- BaPtZn2 intermetallic in R-3m, no. 166: r2SCAN meta-GGA ε2^inter(0.5 eV) 33, ε2^inter(0.75 eV) 30, ε2^inter(1 eV) 28, ε2^inter(1.25 eV) 21, ε2^inter(1.5 eV) 17, ε2^inter(2 eV) 9.8
- Pt4Ge3Si in Pm, no. 6: r2SCAN meta-GGA ε2^inter(3 eV) 17, ε2^inter(5 eV) 11
- Sc2Rh5Ga intermetallic in Pbam, no. 55: r2SCAN meta-GGA ε2^inter(3 eV) 20, ε2^inter(5 eV) 9.8
- zirconium tantalum ruthenium silicide Zr2TaRu5Si2 in P4/mbm, no. 127: r2SCAN meta-GGA ε2^inter(0.5 eV) 21, ε2^inter(0.75 eV) 14, ε2^inter(1 eV) 13, ε2^inter(1.25 eV) 17, ε2^inter(1.5 eV) 16, ε2^inter(2 eV) 23
- Sc4GaGeN in Cmcm, no. 63: r2SCAN meta-GGA ε2^inter(3 eV) 11, ε2^inter(5 eV) 8.6
- Hf2Ni3Sn2 intermetallic in R3m, no. 160: r2SCAN meta-GGA ε2^inter(3 eV) 13, ε2^inter(5 eV) 13
- Ca2Ag5Zn intermetallic in Cmcm, no. 63: r2SCAN meta-GGA ε2^inter(3 eV) 2.6, ε2^inter(5 eV) 3.8
- NiAgAu2 intermetallic in P4/mmm, no. 123: r2SCAN meta-GGA ε2^inter(0.5 eV) 130, ε2^inter(0.75 eV) 94, ε2^inter(1 eV) 48, ε2^inter(1.25 eV) 29, ε2^inter(1.5 eV) 22, ε2^inter(2 eV) 17
- HfWMn2 in Fm-3m: r2SCAN meta-GGA ε2^inter(3 eV) 31, ε2^inter(5 eV) 12
- silver gold germanide Ag2Au5Ge2 in P-1, no. 2: r2SCAN meta-GGA ε2^inter(3 eV) 10, ε2^inter(5 eV) 5.3
- scandium niobium carbide Sc2Nb2C3 in C2/m, no. 12: r2SCAN meta-GGA ε2^inter(3 eV) 11, ε2^inter(5 eV) 9.0
- Nb6MnGa2 intermetallic in P-62m, no. 189: r2SCAN meta-GGA ε2^inter(0.5 eV) 75, ε2^inter(0.75 eV) 66, ε2^inter(1 eV) 44, ε2^inter(1.25 eV) 33, ε2^inter(1.5 eV) 32, ε2^inter(2 eV) 24
- calcium palladium antimonide Ca3Pd8Sb in R3m, no. 160: r2SCAN meta-GGA ε2^inter(3 eV) 12, ε2^inter(5 eV) 5.9
- CaYPd4Sn2 intermetallic in P-6m2, no. 187: r2SCAN meta-GGA ε2^inter(3 eV) 7.8, ε2^inter(5 eV) 7.2
- YHfPd4Al2 in P-6m2: r2SCAN meta-GGA ε2^inter(0.5 eV) 80, ε2^inter(0.75 eV) 34, ε2^inter(1 eV) 21, ε2^inter(1.25 eV) 15, ε2^inter(1.5 eV) 11, ε2^inter(2 eV) 8.3
- SrIrGa3 intermetallic in Cmcm, no. 63: r2SCAN meta-GGA ε2^inter(0.5 eV) 54, ε2^inter(0.75 eV) 36, ε2^inter(1 eV) 35, ε2^inter(1.25 eV) 25, ε2^inter(1.5 eV) 23, ε2^inter(2 eV) 23
- CrMn2Pt intermetallic in P4/mmm, no. 123: r2SCAN meta-GGA ε2^inter(0.5 eV) 3.6, ε2^inter(0.75 eV) 5.7, ε2^inter(1 eV) 8.9, ε2^inter(1.25 eV) 20, ε2^inter(1.5 eV) 36, ε2^inter(2 eV) 30
- yttrium palladium silicide YPdSi3 in I4mm, no. 107: r2SCAN meta-GGA ε2^inter(0.5 eV) 59, ε2^inter(0.75 eV) 33, ε2^inter(1 eV) 29, ε2^inter(1.25 eV) 31, ε2^inter(1.5 eV) 30, ε2^inter(2 eV) 23
- Ni3Al2B2 in Cmmm: r2SCAN meta-GGA ε2^inter(3 eV) 12, ε2^inter(5 eV) 10
- yttrium ruthenium aluminum silicide Y2Ru5AlSi2 in P4/mbm, no. 127: r2SCAN meta-GGA ε2^inter(3 eV) 16, ε2^inter(5 eV) 11
- hafnium iridium silicide HfIr6Si4 in P-6m2, no. 187: r2SCAN meta-GGA ε2^inter(0.5 eV) 35, ε2^inter(0.75 eV) 34, ε2^inter(1 eV) 22, ε2^inter(1.25 eV) 15, ε2^inter(1.5 eV) 15, ε2^inter(2 eV) 22
- V2NiGa intermetallic in P4/mmm, no. 123: r2SCAN meta-GGA ε2^inter(3 eV) 18, ε2^inter(5 eV) 11
- La2RhAu3 intermetallic in Pmm2, no. 25: r2SCAN meta-GGA ε2^inter(3 eV) 11, ε2^inter(5 eV) 7.2
- Zr2NiPd3Al2 intermetallic in P3m1, no. 156: r2SCAN meta-GGA ε2^inter(0.5 eV) 38, ε2^inter(0.75 eV) 28, ε2^inter(1 eV) 24, ε2^inter(1.25 eV) 15, ε2^inter(1.5 eV) 12, ε2^inter(2 eV) 13
- YCuAl in Pnma: r2SCAN meta-GGA ε2^inter(3 eV) 8.7, ε2^inter(5 eV) 8.6
- AuSn5 intermetallic in Cmmm, no. 65: r2SCAN meta-GGA ε2^inter(0.5 eV) 164, ε2^inter(0.75 eV) 101, ε2^inter(1 eV) 69, ε2^inter(1.25 eV) 44, ε2^inter(1.5 eV) 33, ε2^inter(2 eV) 24
- scandium titanium tantalum nitride Sc4TiTa3N8 in R-3m, no. 166: r2SCAN meta-GGA ε2^inter(0.5 eV) 48, ε2^inter(0.75 eV) 11, ε2^inter(1 eV) 5.9, ε2^inter(1.25 eV) 29, ε2^inter(1.5 eV) 15, ε2^inter(2 eV) 4.9
- NbV5Sb2 in P-4m2: r2SCAN meta-GGA ε2^inter(0.5 eV) 82, ε2^inter(0.75 eV) 51, ε2^inter(1 eV) 40, ε2^inter(1.25 eV) 46, ε2^inter(1.5 eV) 38, ε2^inter(2 eV) 31
- zirconium nickel antimonide ZrNiSb in P-6m2, no. 187: r2SCAN meta-GGA ε2^inter(3 eV) 13, ε2^inter(5 eV) 11
- DyGa in Cmcm: r2SCAN meta-GGA ε2^inter(0.5 eV) 28, ε2^inter(0.75 eV) 28, ε2^inter(1 eV) 24, ε2^inter(1.25 eV) 19, ε2^inter(1.5 eV) 18, ε2^inter(2 eV) 15
- Sr2Cu7Al12 intermetallic in P-3, no. 147: r2SCAN meta-GGA ε2^inter(3 eV) 15, ε2^inter(5 eV) 4.3
- La6GeAs5 in C2/m, no. 12: r2SCAN+rVV10 ε2^inter(0.5 eV) 13, ε2^inter(0.75 eV) 12, ε2^inter(1 eV) 11, ε2^inter(1.25 eV) 9.3, ε2^inter(1.5 eV) 8.5, ε2^inter(2 eV) 7.6